* amorphous Al2O3, reaction Al-O + CH3OH → Al-OCH3 + H-O of one molecule with one Al-O bond, at one 1.73 Å bond picked for a low transition state, with the attacked Al bonded to 4 O, and the leaving O to 3 Al at angles of 127° and 134° to the bond: r2SCAN+rVV10 (remark: a learned potential made the glass; other bonds change too; the attacked bond doesn't fully break; includes a lasting rearrangement of the glass) zero-point correction to the transition-state energy (relative to the free gas and the empty glass) 0.04 eV, zero-point correction to the reaction energy (from the free gas and the empty glass) 0.14 eV
* FeSi-type RuSi (P2_13), point defect As_i: r2SCAN with HSE06 band edges (remark: a lower state may be missing; the guest may have taken a host atom's site; this method missed its lab check) highest stable charge 1 e
* conversion of adsorbed CH2CH and adsorbed oxygen into adsorbed CH2C and adsorbed OH on Co(0001): harmonic transition-state theory on RPBE//rev-vdW-DF2 log10 of the forward rate constant in s⁻¹ (200 °C, per site at unit coverages) 3.3, log10 of the forward rate constant in s⁻¹ (300 °C, per site at unit coverages) 5.0, log10 of the forward rate constant in s⁻¹ (400 °C, per site at unit coverages) 6.3, log10 of the backward rate constant in s⁻¹ (300 °C, per site at unit coverages) 4.6
* water-induced Si–O bond scission in aqueous Si(OH)2F-OSiH3 (a molecular model of SiO2), microsolvated by 3 additional waters, in pure water, associative channel: DLPNO-CCSD(T)/CBS//B3LYP-D4 plus ωB97M-V/SMD solvation (remark: this method missed its lab check; the change with temperature is unreliable) log10 of the Eyring rate per bond in s⁻¹ (80 °C, in pure water) 2.3, log10 of the Eyring rate per bond in s⁻¹ (160 °C, in pure water) 2.5